According to r²SCAN, HfBe5 in No. 191 has an enthalpy of formation of -0.25 eV atom⁻¹.